r2SCAN predicts that NbSn2 [I4/mcm] has an energy of formation of -0.1 eV/atom.

LDA predicts that V2Al [Fmmm] (remark: doubtful: it includes the strain energy of another functional's geometry) has an energy of formation of -0.1 eV/atom.

PET-OMat-S (machine-learned potential) predicts that CaFeBi$_2$O$_6$ [R3] (remark: without LO-TO splitting) has a top optical phonon of 518 cm-1.

PET-OMat-S (machine-learned potential) predicts that MgCo2Zn3Si2 [P3m1] has a shear modulus (Hill average) of 71.91 GPa, a Young's modulus (Hill average) of 177.8 GPa, an elastic constant C11 of 247.5 GPa, an elastic constant C12 of 101.5 GPa, an elastic constant C13 of 49.92 GPa and an elastic constant C33 of 156.4 GPa.

r2SCAN+rVV10 predicts that Ta2MoS2Se4 [P3m1] has a density of 7.194 g/cm³, a mean distance to the nearest neighbour of 2.535 Å, a lattice constant a of 3.364 Å, a lattice constant c of 19.74 Å and a mean distance from the Ta site to its 6 nearest neighbours of 2.576 Å.

r2SCAN predicts that Fe$_4$Co$_2$PdNi [P4mm] (at 2 GPa) has a calculated band gap of 0.0 eV.

PET-OMat-S (machine-learned potential) predicts that CaNi2Pd2In6 [Amm2] has a shear modulus (Hill average) of 22.95 GPa, a Young's modulus (Hill average) of 62.68 GPa, a Poisson's ratio (Hill average) of 0.365, a longitudinal speed of sound in a polycrystal of 3.709 km/s, a transverse speed of sound in a polycrystal of 1.708 km/s and an elastic Debye temperature of 209.9 K.

PBEsol gives La$_2$CuN$_3$ [Immm] a lowest optical phonon at the zone centre (negative if imaginary) of 114.6 cm⁻¹.

MACE-MPA-0 (machine-learned potential) gives Lu$_3$IrO$_6$ [R$\bar{3}$] a shear modulus (Hill average) of 55.44 GPa, a Young's modulus (Hill average) of 148.6 GPa, an elastic constant C11 of 242.5 GPa, an elastic constant C12 of 116.9 GPa, an elastic constant C13 of 120.4 GPa and an elastic constant C33 of 197.9 GPa.

HSE06+D3(BJ) gives C6H6FNO [P21] an energy of formation of -0.3 eV/atom.

PBEsol predicts that PbPd$_6$Bi [Cmmm] (Cmmm order) has a volume of 17 Å³/atom.

vdW-DF-cx gives LaOsAl$_4$ [Pmma] (-1.2% biaxial strain in the (010) plane) a density of states within about 0.4 eV of the Fermi level of 0.409 states/eV per atom.

LDA predicts that UMn$_2$Ge$_2$ [I4/mmm] (remark: doubtful: it includes the strain energy of another functional's geometry) has an energy of formation of -0.1 eV/atom.

PBEsol+SOC predicts that La$_2$Ni$_3$MnGa$_4$ [P$\bar{4}$m2] has a density of states within about 0.2 eV of the Fermi level of 0.826 states/eV per atom, a largest spin moment on one atom of 3.087 μB and a largest orbital moment on one atom, in size of 0.018 μB.

MGGAC gives C20H17N3O3 [P1] (at 2 GPa) (remark: doubtful) a hole mass (harmonic mean over directions) of 6.528 m_e.

r2SCAN gives americium(IV) oxide [Fm$\bar{3}$m] (+1.5% biaxial strain in the (001) plane) (remark: doubtful) a density of states within about 0.2 eV of the Fermi level of 0.726 states/eV per atom, a mean Fermi velocity of 2.397 10⁵ m/s and a spin polarisation near the Fermi level of 100 %.

PBEsol predicts that SmAsO4 [I41/a] (-0.8% biaxial strain in the (001) plane) has a volume of 12 Å³/atom.

PET-OMat-S (machine-learned potential) gives Sr2CoCuP2 [P-6m2] a lowest optical phonon at the zone centre (negative if imaginary) of 91.18 cm⁻¹.

optB86b-vdW predicts that chalcopyrite AuInTe$_2$ (remark: doubtful: it includes the strain energy of another functional's geometry) has an energy of formation of -0.1 eV/atom.

MACE-MPA-0 (machine-learned potential) gives Pb₂UP₂O₁₀ [C2/m] (remark: doubtful: it relaxed to a cell whose proportions differ from the given one's by over 8%) an energy of formation of -2.4 eV/atom.

r2SCAN gives LaNi$_2$N$_4$ [I4$_1$/a] a density of states within about 0.4 eV of the Fermi level of 0.902 states/eV per atom, a shear modulus (Hill average) of 23.89 GPa, a Young's modulus (Hill average) of 67.78 GPa, an elastic constant C11 of 163.6 GPa, an elastic constant C12 of 85.29 GPa and an elastic constant C13 of 135.4 GPa.

PBEsol gives Mg$_2$CdZn$_4$O$_7$ [R3m] (-1.5% uniaxial strain along [0001]) a volume of 12 Å³/atom.

HSE06+D3 predicts that C7H3ClN2O2 [P-1] (-0.8% uniaxial strain along [010]) has a longest distance from O to its first shell of neighbours of 1.221 Å.

optB86b-vdW+SOC predicts that HfTiFe$_4$ [P$\bar{3}$m1] (remark: doubtful) has a density of states within about 0.4 eV of the Fermi level of 1.048 states/eV per atom, a largest spin moment on one atom of 1.807 μB and a largest orbital moment on one atom, in size of 0.072 μB.

r2SCAN predicts that Ca$_2$Ag$_2$Bi$_2$Se$_3$S$_3$ [Pm] has a hole mass (harmonic mean over directions) of 0.647 m_e.

r2SCAN gives TiNi4Au [F-43m] (at 7.5 GPa) a density of states within about 0.2 eV of the Fermi level of 0.591 states/eV per atom.

r2SCAN gives Co4PdCu [P-6] (+0.8% uniaxial strain along [11-20]) a density of states within about 0.2 eV of the Fermi level of 0.731 states/eV per atom, a spin polarisation near the Fermi level of -62.55 % and a largest spin moment on one atom of 1.955 μB.

PBEsol gives Gd$_3$In$_5$O$_{12}$ [Ia$\bar{3}$d] an energy of formation of -2.3 eV/atom.

HSE06 gives Ca3Hf2Se7 [I4/mmm] an energy of formation of -1.6 eV/atom.

vdW-DF gives NiRuAl$_3$ [I4mm] a density of states within about 0.4 eV of the Fermi level of 0.287 states/eV per atom.

LDA (VWN) predicts that TiPt$_2$Se$_6$ [C2/m] has a density of states within about 0.2 eV of the Fermi level of 0.240 states/eV per atom.

PBEsol gives BaRu$_2$SbP [I4mm] an energy of formation of -0.7 eV/atom.